First-principles data

We ran r²SCAN on zinc-blende ZnS (F-43m) and found that its max. k_t² is 0.2 %, its largest d33 over all crystal orientations is 1.5 pC/N, its highest longitudinal piezoelectric stress constant is 0.15 C m⁻², its largest thin-film transverse piezoelectric coefficient e31,f is 0.13 C m⁻², its g33,max is 19.3 mV m/N and its largest ratio of the squared effective piezoelectric coefficient e31,f to the absolute permittivity is 0.2 GPa. We ran r²SCAN on tetragonal CaCu4As3 (P4/mmm) and found that its highest zone-centre vibrational wavenumber excluding the longitudinal-optical (LO) shift is 217 1/cm and its minimum optical vibrational frequency is -25 1/cm. When tetragonal LaY3Mn4Si4 (P4mm) is calculated with r2SCAN+rVV10, the current spin polarization is 0.00 %, the √⟨v_F²⟩ is 1.33 10⁵ m/s, the ħω_p (minimum over directions) is 0.88 eV, the ρλ is 81.7 10⁻¹⁶ Ω m², the resistivity–mean free path product along the most favorable axis is 77.3 10⁻¹⁶ Ω m² and the ρλ along the worst axis is 92.3 10⁻¹⁶ Ω m². We ran r²SCAN on Zn2ZrO4 (C2/m) and found that its bulk modulus B0 is 107 GPa. We ran r2SCAN+DMFT at 600 K with a fixed double counting, paramagnetic, with an assumed rate for phonons on Heusler Co2FeGe and found that its DMFT resistivity at 600 K is 162 μΩ-cm and its paramagnetic DMFT Seebeck coefficient at 600 K is -41 uV/K. When orthorhombic Y3As2Se (Immm) is calculated with G0W0@r2SCAN, the τe at 2 eV (G₀W₀) is 6.3 fs, the electron λ_inel (2 eV, G₀W₀) is 3.9 nm, the electron λ_inel (5 eV, G₀W₀) is 1.0 nm, the τh at 2 eV (G₀W₀) is 17.7 fs and the hole λ_inel (2 eV, G₀W₀) is 7.0 nm. When CuHg2AlS4 (I-42m) (temperature: 300) is calculated with r²SCAN, the largest eigenvalue of κ_lat (r2SCAN, phonon BTE, T = 300 K) is 1.01 W/m·K, the isotopically pure average lattice thermal conductivity at room temperature (r2SCAN, BTE) is 0.87 W/m·K, the τ_4ph⁻¹/τ_tot⁻¹ for heat-carrying modes (r2SCAN-BTE, T = 300 K) is 39.6 %, the phonon mean free path at 50% cumulative lattice thermal conductivity at room temperature (BTE, r2SCAN) is 7.0 nm, the BTE-calculated LTC along the a axis at room temperature using r2SCAN is 1.01 W/m·K and the κL along b at room temperature (r2SCAN, phonon BTE) is 1.01 W/m·K. When hexagonal Y6AlSi2 (P-62m) is calculated with r²SCAN, the mean atomic volume is 26 Å³ per atom. We ran r2SCAN+rVV10 on a monoclinic SbAsSe3(010) slab (P2_1/c) and found that its valence band maximum below the vacuum level is 5.4 eV. When trigonal Sr6N3I2Br (P-3m1) is calculated with r²SCAN, the formation energy per atom is -1.4 eV atom⁻¹. We ran r2SCAN+rVV10 on an ilmenite-type sodium metaniobate(0001) slab (R-3) and found that its valence band maximum below the vacuum level is 5.6 eV. When monoclinic BiGa2Al(BO3)4 (C2) is calculated with r²SCAN, the magnetization M is 0.0 Bohr magnetons per atom. As measured, SnS2 (P-3m1) has a bulk modulus of 27.9 GPa. We ran r2SCAN+rVV10 on tetragonal stannic sulfide (P4_2/nmc) and found that its bulk modulus B0 is 30 GPa. When tetragonal Ba2S (P4/nmm) is calculated with r²SCAN, the volumetric mass density is 3.84 g/cc, the cohesive energy per atom is 3.90 eV atom⁻¹ and the density of states at the Fermi level is 0.81 per eV per atom. When trigonal La3N2Se (P-3m1) is calculated with r²SCAN, the phonon mean free path at 50% cumulative lattice thermal conductivity at room temperature (BTE, r2SCAN) is 15.4 nm and the τ_4ph⁻¹/τ_tot⁻¹ for heat-carrying modes (r2SCAN-BTE, T = 300 K) is 9.2 %. When orthorhombic Fe5Ga3 (Cmmm) is calculated with r²SCAN, the bulk modulus B0 is 145 GPa. We ran DD-RSH-CAM with spin-orbit coupling on double perovskite Ba2ZnMoO6 and found that its calculated DD-RSH-CAM minimum direct gap minus fundamental gap is 0.06 eV. We ran G0W0@r2SCAN on monoclinic Ba4Pb3BiO12 (P2/m) and found that its Fermi-level band narrowing in r2SCAN-based single-shot GW is -15 %, its occupied quasiparticle bandwidth from one-shot GW on r2SCAN is 11.52 eV and its Z(EF) from r2SCAN-based G0W0 is 0.677. When BaBeSiO4 (Cm) is calculated with r²SCAN, the magnetization M is 0.0 Bohr magnetons per atom. We ran r2SCAN, harmonic on trigonal LaScTeO6 (P-31c) and found that its min ω_opt(Γ) (r2SCAN, < 0 if imaginary) is 91 1/cm, its maximum Γ-point phonon frequency ω_max (r²SCAN, no non-analytic term correction) is 720 1/cm, its lowest cell-doubling phonon frequency (r2SCAN, negative if imaginary) is 19 1/cm, its frequency of the leading phonon instability in r²SCAN (negative, 0 if no mode is unstable) is 0 1/cm, its r²SCAN maximum phonon frequency ω_max is 726 1/cm and its mean vibrational frequency from the r²SCAN functional is 365 1/cm. When Ga2AlTe3 (C2/m) is calculated with r2SCAN+rVV10, the calculated Eg is 1.5 eV. We ran r2SCAN+U on monoclinic divanadium trisulfate (P2_1/c) and found that its formation energy per atom is -1.9 eV atom⁻¹. When Pr2Rh2Ge (C2/c) is calculated with r²SCAN, the ρ(300 K) for 8 nm × 8 nm wire (r2SCAN, SOC-corrected where applicable) is 118.2 μΩ-cm, the Drude momentum relaxation time of electrons at room temperature in r2SCAN, with any spin-orbit coupling correction included is 4.3 fs, the phonon-limited resistivity at 77 K from the Ziman formula (r2SCAN, including any spin-orbit correction) is 30.63 μΩ-cm, the r2SCAN plasma energy including any spin-orbit correction is 2.78 eV, the r2SCAN phonon-limited temperature coefficient of resistivity α at room temperature with any correction for spin-orbit coupling is 0.344 % per K and the ρ_max/ρ_min over crystal directions is 2.02. When a cubic NbMo7(210) slab (Fm-3m) is calculated with r²SCAN, the E_surf is 1.8 J/m². We ran r2SCAN, harmonic on Hf3AlC2 MAX phase (P6_3/mmc) and found that its r²SCAN maximum phonon frequency ω_max is 666 1/cm, its lowest cell-doubling phonon frequency (r2SCAN, negative if imaginary) is 28 1/cm and its r2SCAN upper-to-lower edge frequency ratio of the lowest phonon band gap (1 if no gap) is 1.453. We ran strained cells' levels (r2SCAN, without spin-orbit coupling) on Zn2Ge2AsP3 (C2) and found that its electron deformation potential is 3.7 eV. We ran Boltzmann equation in r2SCAN+rVV10 on orthorhombic TlAgSe (Pnma) and found that its average frequency-normalised phonon linewidth at room temperature (Boltzmann transport, r2SCAN) is 14.42 %. We ran r²SCAN on a tetragonal HfPtAu(001) slab (P4/nmm) and found that its E_surf is 1.8 J/m². When Ag3Te2 (P-421m) is calculated with r2SCAN+rVV10, harmonic, the square root of the one-axis MSD of silver atoms at 298 K from vdW-corrected r²SCAN is 0.1437 Å. When monoclinic SrCa3Mg4Si8O24 (P2) is calculated with HSE, the calculated Eg is 7.0 eV. We ran G0W0@r2SCAN, with spin-orbit coupling where it matters, at 300 K on orthorhombic SrNb2O4 (Pbcm) and found that its n-type DOS effective mass md* at the G₀W₀ level is 2.83 m_e. We ran r2SCAN+rVV10 on orthorhombic RbCuBr2 (Cmcm) and found that its formation energy per atom is -1.2 eV atom⁻¹.